Simulation summary

WS2, freestanding sheet, strained +4% along both in-plane axes
functional: CHGNet 0.3.0+D3(BJ) (machine-learned potential)
strain energy: 45.24 meV/atom
mean normal membrane stress (tension positive): 6.028 N/m

K2TaNbO6 in Fm-3m
functional: HSE06@PBE
calculated Eg (direct): 3.653 eV

RbK2Mn2F7 in I4/mmm, +1.5% biaxial strain in the (001) plane, other dimensions held
functional: r²SCAN
remark: not the ground state
calculated electronic band gap: 2.37 eV

PtAgCuAl in Pmmm, No. 47, +2% equibiaxial strain in (001)
functional: GGA-PBEsol
remark: doubtful
mean in-plane stress (negative in compression): 4.109 GPa

Ca2FeO3Cl, freestanding sheet, strained -2% along both in-plane axes
functional: SevenNet-0 (machine-learned potential)
strain energy: 7.399 meV/atom
mean normal membrane stress (tension positive): -5.748 N/m

LiPb2O6I in Fm-3m, No. 225
functional: optB88-vdW
remark: doubtful
directionally averaged hole effective mass (harmonic mean): 1.824 m_e

LuVS4 in I41/amd, No. 141
functional: r²SCAN
mean atomic volume: 23.2 Å^3/atom

ScTaC2 in P63/mmc, No. 194
functional: GGA-PBEsol
mean atomic volume: 11.4 Å^3/atom

Zr3W3C5 in Cm, No. 8
functional: GGA-PBE
calculated electronic band gap: 0.00 eV

Na2Li2Ta3NbO12 in R3
functional: GGA-PBEsol
mean atomic volume: 11.3 Å^3/atom

HfCrN2 in Pmm2, No. 25
functional: PET-OMat-S (machine-learned potential)
lowest optical-branch frequency at the BZ center (negative for an imaginary mode): 195.4 cm^-1

ordered Sn0.3125Ge0.6875 in Pmm2, No. 25, +1.5% equibiaxial strain in (010)
functional: GFN1-xTB (tight binding)
strain energy: 3.999 meV/atom
mean in-plane stress (negative in compression): 1.568 GPa

Sn2GeSi4 in R3m
functional: SevenNet-0 (machine-learned potential)
mean atomic volume: 24.4 Å^3/atom

CuSiO3 in Pmn21, at 0.5 GPa
functional: PBE+D3(BJ)
maximum distance from Cu to its first-shell neighbors: 1.859 Å
ΔV/V: -1.549 %

8H-SiC, initial symmetry P63mc, configuration 1
functional: PW91
remark: doubtful: it includes the strain energy of another functional's geometry
heat of formation: -0.28 eV per atom
experiment: SiC (β, F-43m): formation enthalpy -65 kJ/mol, or -0.337 eV/atom (298.15 K)

ordered Sn0.5Ge0.25Si0.25 in Pmm2, No. 25, +0.75% equibiaxial strain in (100)
functional: GGA-PBEsol
calculated electronic band gap: 0.00 eV